Calculated properties

formula & system & theory & remark & initial-state Zn 1s binding-energy shift (relative to its element's mean in the defect-free film) [eV] & initial-state Zn 1s binding-energy shift (relative to the same atom without the defect) [eV] \\
\hline
low-density a-InGaZnO4 (ρ = 5.24 g/cm³) & Zn atom (bonded to 5 O; to 4 O without the defect; 3.89 Å from the defect) at interstitial H (charge -1; as a hydroxyl; nearest metals In at 2.6 Å, Zn at 2.6 Å, Ga at 3.0 Å, Ga at 3.0 Å and Ga at 3.1 Å) & r²SCAN & not checked against measurements; a learned potential made the glass; metals trap two of the electrons, and in HSE06 such forms are almost never as stable as charge +1; without the cell's charged background, about 0.2 eV higher per unit of positive charge; with the core hole its sign may differ & 0.03 & -0.06 \\